Computed values

Calculations on Ca$_{3}$Ag$_{3}$P [Cmcm, no. 63] with r²SCAN yield a NN Ag–Ag separation of 2.81 angstrom and a shortest Ca–P distance of 2.92 angstrom. Calculations on Ti$_{2}$NiC [Cmcm, no. 63] with r²SCAN yield a Ni-site V$_{zz}$ of -8.73 ×10²¹ V/m², an asymmetry parameter η of the Ni EFG tensor of 0.80, an absolute value of eQV_zz/h at the nickel nucleus of 34.2 MHz, a Ni NQR frequency ν$_{NQR}$ (highest line) of 18.8 MHz, a C-site V$_{zz}$ of -1.03 ×10²¹ V/m² and an asymmetry parameter η of the C EFG tensor of 0.04. Calculations on Ti$_{5}$Ir$_{3}$ [P4/mmm, no. 123] with r²SCAN yield an average Ti Bader charge of 1.09 e and an average Ir Bader charge of -1.72 e. Calculations on La$_{2}$Pd$_{17}$ [R$\bar{3}$m, no. 166] with r²SCAN yield an average interband ε₂ between 800 and 2500 nm of 47. Calculations on Ca3Fe2O7 [Cmc21] with r2SCAN+U yield an average Ca Bader charge of 1.60 e, an average Fe Bader charge of 1.96 e and an average O Bader charge of -1.24 e. Calculations on FeRh$_{4}$CuIn$_{2}$ [P4/mmm, no. 123] with r²SCAN yield a Fe local moment of 3.49 μ_B and a Rh local moment of 0.41 μ_B. Calculations on Rb$_{3}$AuH$_{4}$ [Pmmn, no. 59] with r²SCAN yield a shortest Au–H distance of 1.70 angstrom and a shortest Rb–H distance of 2.89 angstrom. Calculations on ordered Ba$_{0.5}$Sr$_{0.5}$F [R$\bar{3}$m, no. 166] with r²SCAN yield a spectral position of the reflectivity minimum of 470 nm and a reflectance at the dip minimum of 19 %. Calculations on C$_{6}$H$_{9}$NO$_{5}$S [P2$_{1}$, no. 4] with r2SCAN+rVV10 yield an elastic tensor component C$_{46}$ of -0.9 GPa. Calculations on Sm$_{2}$(CN$_{2}$)$_{3}$ [C2/m, no. 12] with r²SCAN yield an average Sm Bader charge of 2.20 e, an average C Bader charge of 1.78 e and an average N Bader charge of -1.62 e. Calculations on RbTlSiSe$_{2}$S [C2/m, no. 12] with r2SCAN+rVV10 yield a bulk modulus B$_{0}$ of 18 GPa. With r²SCAN, we obtain for CeMg$_{2}$Ag$_{4}$ [I4/mmm, no. 139] a number of electrons in occupied 5d states per Ce atom of 2.5, an occupied Ce 5d band centre relative to E$_{F}$ of -2.22 eV, a number of electrons in occupied 4f states per Ce atom of 1.2, an occupied Ce 4f band centre relative to E$_{F}$ of -0.51 eV, a number of electrons in occupied 4d states per Ag atom of 9.8 and an occupied Ag 4d band centre relative to E$_{F}$ of -5.15 eV.